Ga3AlN4 [Cm] | LAK | electron band mass: 0.23 m₀
ordered In$_{0.6}$Ga$_{0.4}$Bi [P4/mmm] | PBEsol | density ρ: 9.493 g/cm3 | mean distance to the closest neighbouring atom: 3.217 Å | unit-cell parameter a: 3.741 Å | lattice constant c: 19.11 Å | Bi-site bond distance averaged over the first neighbor shell: 3.442 Å
ordered AlAs$_{0.4}$Sb$_{0.6}$ [R$\bar{3}$m] | BEEF-vdW | DOS within ~0.2 eV of E$_{F}$: 0.395 states/eV per atom
GaCu$_{2}$AgTe$_{4}$ [Fmm2] | r²SCAN | volume per atom: 27.5 Å³/atom
In$_{3}$Cu$_{4}$Ni$_{4}$Pd [P3m1] | PET-OMat-S (machine-learned potential) | volume per atom: 14.0 Å³/atom
Pt$_{7}$Cr [I4/mmm], -3% uniaxial strain along [001] | PBEsol (remark: doubtful) | E$_{strained}$ − E$_{unstrained}$: 8.986 meV per atom
orthorhombic NiGe [Pnma], -1% uniaxial strain along [001] | LDA | DOS within ~0.2 eV of E$_{F}$: 0.285 states/eV per atom
Al$_{2}$NbTi$_{3}$N$_{2}$ [P3m1] | rSCAN (remark: doubtful: it includes the strain energy of another functional's geometry) | ΔH$_{f}$: -1.19 eV/atom
NiPt2Al4 [C2/m] | PBEsol | mean distance d$_{avg}$ of the 6 nearest atoms from the Ni site: 2.470 Å
In$_{3}$Fe$_{2}$ [P$\bar{3}$m1] | PBEsol+SOC | DOS within ~0.2 eV of E$_{F}$: 0.580 states/eV per atom | maximum atom-resolved spin moment: 2.217 μ_B | largest orbital moment magnitude on any atom: 0.098 μ_B
RhIrMo$_{6}$ [Pm$\bar{3}$] | r²SCAN | calculated bandgap: 0.00 eV
Cu$_{3}$Ba$_{2}$Se$_{2}$Te$_{2}$ [I4/mmm] | PBEsol | ΔH$_{f}$: -0.66 eV/atom